Simulation summary

r2SCAN run on Ti4TaB6 [Cmmm] finished: titanium 3d density of states at the Fermi energy per eV per titanium atom = 0.84, tantalum 5d density of states at the Fermi energy per eV per tantalum atom = 0.45, boron 2p density of states at the Fermi energy per eV per boron atom = 0.081
r2SCAN run on SrPdAl6 [P4/mmm] finished: strontium 4d density of states at the Fermi energy per eV per strontium atom = 0.28, palladium 4d density of states at the Fermi energy per eV per palladium atom = 0.060, aluminum 3p density of states at the Fermi energy per eV per aluminum atom = 0.23
r2SCAN run on Y7In3N2 [Cmmm] finished: yttrium 4d density of states at the Fermi energy per eV per yttrium atom = 0.57, indium 5s density of states at the Fermi energy per eV per indium atom = 0.012, indium 5p density of states at the Fermi energy per eV per indium atom = 0.16, nitrogen 2p density of states at the Fermi energy per eV per nitrogen atom = 0.024
r2SCAN run on cubic ZrCoNiSn [F4̄3m] finished: zirconium 4d density of states at the Fermi energy per eV per zirconium atom = 0.41, cobalt 3d density of states at the Fermi energy per eV per cobalt atom = 0.45, nickel 3d density of states at the Fermi energy per eV per nickel atom = 0.54, tin 5s density of states at the Fermi energy per eV per tin atom = 0.012, tin 5p density of states at the Fermi energy per eV per tin atom = 0.12
r2SCAN run on rhombohedral LaPt₄ZnAl₂ [R3̄m] finished: lanthanum 5d density of states at the Fermi energy per eV per lanthanum atom = 0.46, lanthanum 4f density of states at the Fermi energy per eV per lanthanum atom = 0.079, platinum 5d density of states at the Fermi energy per eV per platinum atom = 0.16, zinc 3d density of states at the Fermi energy per eV per zinc atom = 0.009, aluminum 3p density of states at the Fermi energy per eV per aluminum atom = 0.38
r2SCAN run on tetragonal NiZn₈ [I4/mmm] finished: nickel 3d density of states at the Fermi energy per eV per nickel atom = 0.27, zinc 3d density of states at the Fermi energy per eV per zinc atom = 0.005
r2SCAN+rVV10 run on rhombohedral Tl₃BiPu₃Se₈ [R3̄m] finished: thallium 6s density of states at the Fermi energy per eV per thallium atom = 0.005, thallium 6p density of states at the Fermi energy per eV per thallium atom = 0.015, bismuth 6s density of states at the Fermi energy per eV per bismuth atom = 0.00, bismuth 6p density of states at the Fermi energy per eV per bismuth atom = 0.008, plutonium 6d density of states at the Fermi energy per eV per plutonium atom = 0.085, plutonium 5f density of states at the Fermi energy per eV per plutonium atom = 3.42
r2SCAN run on orthorhombic Fe₄Co [Fmmm] finished: iron 3d density of states at the Fermi energy per eV per iron atom = 0.45, cobalt 3d density of states at the Fermi energy per eV per cobalt atom = 0.21
r2SCAN run on monoclinic ZnGaAl₃ [P2₁/m] finished: zinc 3d density of states at the Fermi energy per eV per zinc atom = 0.015, gallium 4s density of states at the Fermi energy per eV per gallium atom = 0.11, gallium 4p density of states at the Fermi energy per eV per gallium atom = 0.31, aluminum 3p density of states at the Fermi energy per eV per aluminum atom = 0.27
r2SCAN+U run on hexagonal RbCr₃F₉ [P6/mmm] finished: chromium 3d density of states at the Fermi energy per eV per chromium atom = 0.35, fluorine 2p density of states at the Fermi energy per eV per fluorine atom = 0.016
r2SCAN run on rhombohedral Sr₄In₃ [R3̄] finished: strontium 4d density of states at the Fermi energy per eV per strontium atom = 0.41, indium 5s density of states at the Fermi energy per eV per indium atom = 0.034, indium 5p density of states at the Fermi energy per eV per indium atom = 0.73
r2SCAN run on SrAuZn2Si [Imm2] finished: strontium 4d density of states at the Fermi energy per eV per strontium atom = 0.49, gold 5d density of states at the Fermi energy per eV per gold atom = 0.074, zinc 3d density of states at the Fermi energy per eV per zinc atom = 0.009, silicon 3p density of states at the Fermi energy per eV per silicon atom = 0.35